Simulation summary

| formula | space group | system | theory | remark | surface energy [J/m2] | expt. |
|---|---|---|---|---|---|---|
| barium dititanate | C2 | (201) face | r2SCAN meta-GGA | - | 1.03 | - |
| MgZr8 | Cmcm | (131) surface | GGA-PBEsol | - | 1.83 | - |
| Ti2Mn3Ge | P63/mmc | (10-11) surface | r2SCAN meta-GGA | - | 1.99 | - |
| Ta3Fe8Ga | P3m1 | (10-11) surface | r2SCAN meta-GGA | - | 2.61 | - |
| D022 VNi3 | I4/mmm | (112) surface, no spin | r2SCAN meta-GGA | - | 2.55 | - |
| AlTi4C3 | P63/mmc | (10-11) face | GGA-PBEsol | - | 2.45 | - |
| ditantalum nitride | P42/mnm | (301) face | r2SCAN meta-GGA | - | 2.77 | - |
| Ga2Pd5Y | I4/mmm | (100) face | r2SCAN meta-GGA | - | 1.41 | - |
| cubic pyrochlore yttrium pyrogermanate | - | (110) face | r2SCAN meta-GGA | may be polar | 1.67 | - |
| WZrSi | Pnma | (210) face | r2SCAN meta-GGA | - | 2.30 | - |
| GaInGeS | I212121 | (121) face | r2SCAN meta-GGA | - | 0.57 | - |
| Cu2GeTeS2 | Cmc21 | (010) face | r2SCAN meta-GGA | - | 0.30 | - |
| hexagonal manganese arsenide | - | (20-21) face | r2SCAN meta-GGA | - | 1.19 | - |
| W3Nb5 | R-3m | (01-15) face | r2SCAN meta-GGA | - | 2.84 | - |
| In2SbSe | P4/mmm | (110) surface | GGA-PBEsol | - | 0.29 | - |
| TiSrSi3O9 | P-6c2 | (10-10) face | r2SCAN meta-GGA | may be polar | 1.42 | - |
| MoSi15F64 | P-43m | (110) face | r²SCAN+rVV10 | - | 0.10 | - |
| Zr3N4 | Pnma | (302) surface | r2SCAN meta-GGA | may be polar | 1.86 | - |
| tungsten | Im-3m | (110) face | r²SCAN+rVV10 | - | 3.92 | W (Im-3m): mean surface energy = 3 J/m² |
| Pt3CaO6 | Cmmm | (001) face | r²SCAN+rVV10 | may be polar | 1.79 | - |
| CoW2B2 | Immm | (121) face, spin polarization neglected | r2SCAN meta-GGA | - | 3.57 | - |
| Hg2InBr | Cmcm | (100) surface | r²SCAN+rVV10 | - | 0.32 | - |
| Sr8Li | I4/mmm | (301) face | r2SCAN meta-GGA | - | 0.37 | - |
| Pb3Si | P-4m2 | (112) face | r²SCAN+rVV10 | perhaps lowered by a distortion | 0.43 | - |
| PbZn15Si8O32 | P1 | (010) surface | r2SCAN meta-GGA | - | 0.75 | - |
| Cu4Zr3Si2 | P-62m | (11-21) face | r2SCAN meta-GGA | - | 1.95 | - |
| Ti2RhMn2S8 | C2/m | (20-1) face | r2SCAN meta-GGA | may be polar | 0.57 | - |
| CaZr2N3 | Pnma | (203) surface | r2SCAN meta-GGA | - | 1.16 | - |
| Cu2YGe2 | I4/mmm | (103) face | r2SCAN meta-GGA | - | 1.05 | - |
| TiTaSi | Fddd | (130) surface | r2SCAN meta-GGA | - | 2.62 | - |
| ZnEuGe | P63/mmc | (11-24) face | r²SCAN+rVV10 | - | 1.18 | - |
| W24Mo7Sn | Fm-3m | (331) surface | GGA-PBEsol | - | 3.46 | - |